DFT results

Calculations on CCHCHCHC on the (110) surface of molybdenum precovered with 10.7 oxygen atoms per nm² (1.12 nm² of surface per periodic cell) with rev-vdW-DF2 (remark: the layer rearranges into a higher form than its reference, and a lower one may exist; the layer has a lower arrangement that the search missed) yield a d_min(C–Mo), adsorbate C to surface Mo of 2.11 Å, a maximum C–C bond distance in the adsorbate of 1.43 Å and a r_max(C–H), adsorbate-internal bonds of 1.10 Å.